* RuNiSi (P4/nmm): GGA-PBEsol mean density of states in a window of roughly ±0.2 eV centred on EF 1.114 states/eV per atom, degree of spin polarisation around EF -22.42 %, max. atomic spin moment ms 0.552 Bohr magnetons
* Mg2Cu2Ga3 (C2/m): r2SCAN meta-GGA mean density of states in a window of roughly ±0.2 eV centred on EF 0.251 states/eV per atom
* LaAgIn5 (P4/mmm), -0.75% biaxial strain in the (001) plane: MS-B86bl mean density of states in a window of roughly ±0.2 eV centred on EF 0.426 states/eV per atom
* ordered In0.5Ga0.5Bi (I-42d): GGA-PBEsol mean density of states in a window of roughly ±0.2 eV centred on EF 0.082 states/eV per atom
* LuAg2 (P6/mmm), on the lattice of LuIn2: DFT-LDA mean density of states in a window of roughly ±0.2 eV centred on EF 0.748 states/eV per atom, average electron speed at the Fermi level 5.308 10⁵ m/s
* MoZrN2 (P-6m2): PBEsol+SOC mean density of states in a window of roughly ±0.2 eV centred on EF 0.451 states/eV per atom
* MnCoPdAu6 (Cm): HSE06 hybrid DFT (remark: doubtful: the cells may be in different spin or electronic states, so their differences needn't come from the stated change) mean density of states in a window of roughly ±0.2 eV centred on EF 0.236 states/eV per atom, degree of spin polarisation around EF -4.68 %
* Ir2Pd2SbAs (P4mm): HISS mean density of states in a window of roughly ±0.2 eV centred on EF 0.112 states/eV per atom
* platinum (R-3m): TM mean density of states in a window of roughly ±0.2 eV centred on EF 1.780 states/eV per atom, average electron speed at the Fermi level 3.592 10⁵ m/s
* CoTi2Se4 (C2/m): GGA-PBEsol mean density of states in a window of roughly ±0.2 eV centred on EF 0.596 states/eV per atom, degree of spin polarisation around EF -15.03 %, max. atomic spin moment ms 0.405 Bohr magnetons
* Pd2C (I4/mcm): HSE06 hybrid DFT (remark: doubtful) mean density of states in a window of roughly ±0.2 eV centred on EF 0.281 states/eV per atom
* Ti2PSb (P63/mmc), -2% uniaxial strain along [11-20]: LDA+SOC mean density of states in a window of roughly ±0.2 eV centred on EF 0.347 states/eV per atom, E_strained − E_unstrained 3.489 meV/atom, uniaxial tensile stress (negative in compression) -3.137 GPa
* Mn2Al (I4/mmm), under biaxial strain of +1% in the (110) plane: optPBE-vdW mean density of states in a window of roughly ±0.2 eV centred on EF 0.970 states/eV per atom, average electron speed at the Fermi level 2.033 10⁵ m/s, E_strained − E_unstrained 2.716 meV/atom, mean biaxial stress (tension positive) 3.824 GPa
* Mg2HfAl (P4/mmm), at the lattice parameters of Mg2HfIn: MS2 mean density of states in a window of roughly ±0.2 eV centred on EF 0.441 states/eV per atom, average electron speed at the Fermi level 5.275 10⁵ m/s
* CoPdNi4 (C2/m): GGA-PBEsol mean density of states in a window of roughly ±0.2 eV centred on EF 1.367 states/eV per atom, degree of spin polarisation around EF -76.69 %, VRH shear modulus G 101.5 GPa, Hill-averaged Young's modulus 264.5 GPa, max. atomic spin moment ms 1.827 Bohr magnetons, polycrystalline Poisson's ratio ν (Hill average) 0.304
* RhCu5 (P4/mmm): r2SCAN meta-GGA mean density of states in a window of roughly ±0.2 eV centred on EF 0.634 states/eV per atom, relative energy vs. the C2/m polymorph 24.43 meV/atom